Calculated properties

When an atomically thin sheet of ordered WSe1.5S0.5 (ε = +3% along the shortest lattice translation, zero transverse strain) is calculated with GFN1-xTB (tight binding), the harmonic mean of the directional hole effective masses is 0.753 m0, the energy relative to the unstrained structure is 8.799 meV per atom and the uniaxial stress (tension positive) is 2.925 N/m.
When Hg2STe in P-4m2 is calculated with Stillinger-Weber (force field), the lowest ω_opt(Γ) (< 0 if imaginary) is 63.89 1/cm.
We ran PBEsol on Sn4S3Se in Cmmm (+0.75% biaxial strain in the (001) plane) and found that its unit-cell parameter a is 8.251 Å, its b-axis lattice constant is 11.68 Å, its c lattice constant is 4.076 Å, its D_calc is 5.497 g cm⁻³, its mean nearest-neighbour distance is 2.885 Å and its shortest S nearest-neighbour distance is 2.858 Å.
We ran GLLB-SC on YScGaN3 in P3m1, #156 (-3.6% equibiaxial strain in (0001), other strain components zero) and found that its calculated band gap is 2.09 eV.
When Mo3Ni3B in Fd-3m, #227 is calculated with PBE, the unit-cell parameter a is 11.15 Å.
We ran HSE06@PBE on Ga2AlB3N6 in R3, #146 and found that its calculated band gap is 3.51 eV.
When InGaAsBi in Pmm2, #25 is calculated with PBE (remark: doubtful), the DOS near E_F (about ±0.2 eV) is 0.100 states/eV per atom.
When Pt3PdGe2Si2 in Pm (+1.5% biaxial strain in the (010) plane, other dimensions held) is calculated with r²SCAN, the calculated band gap is 0.00 eV.
We ran PBEsol on WMo2CrN4 in P3m1, #156 (uniaxial strain ∥ [0001]: -4.5%) and found that its calculated band gap is 0.00 eV.
We ran PBE on an atomically thin sheet of Nb2Mo2S5Se3 and found that its DOS near E_F (about ±0.2 eV) is 0.568 states/eV per atom.
We ran PBE on PtFeCo3Ni3 in P4mm, #99 (-1% (001) biaxial strain) and found that its calculated band gap is 0.00 eV.
We ran PBE on TiO2 in Fm-3m, #225 (lattice fixed to that of HfO2) (remark: doubtful) and found that its elastic modulus C12 is -9.95 GPa.
When SnWO5 in Pmma, #51 is calculated with PBE, the DOS near E_F (about ±0.4 eV) is 0.160 states/eV per atom.
We ran PBE on ordered Al0.5In0.5 in P4/mmm, #123 (uniaxial strain ∥ [001]: +4.5%) (remark: without LO-TO splitting) and found that its highest phonon wavenumber at q = 0 (without LO–TO splitting) is 188 1/cm.
When Hf2InC MAX phase (+2.4% axial strain along [1-100] at fixed cross-section) is calculated with PBE, the mean nearest-neighbour distance is 2.505 Å, the shortest Hf nearest-neighbour distance is 2.282 Å and the first-shell Hf bond distance (max.) is 2.309 Å.
When Ba2TiSnO6 in P4/mmm, #123 (+1% (001) biaxial strain) is calculated with PBEsol, the ε_zz (z normal to the (001) plane) is -0.638 %.